First-principles data

* Ga<sub>3</sub>In<sub>5</sub>N<sub>8</sub> in C2/m, No. 12: DFT-r2SCAN mean distance between the nitrogen site and the 6 closest atoms 2.254 Å